## YCoB2 (Pnma)
r²SCAN results
mean vibrational wavenumber of the Y sublattice: 184 cm⁻¹
mean vibrational wavenumber of the Co sublattice: 206 cm⁻¹
mean vibrational wavenumber of the B sublattice: 575 cm⁻¹

## Y3Bi5O12 (I-43m)
r²SCAN results
clamped-ion dielectric permittivity ε(∞): 4.86
lattice contribution to the permittivity ε_latt: 13.3
RI: 2.20
optical anisotropy Δn: 0.000
reflectance in the transparent region below the gap: 0.141
electronic polarizability α_e: 44.5 Å³ per formula unit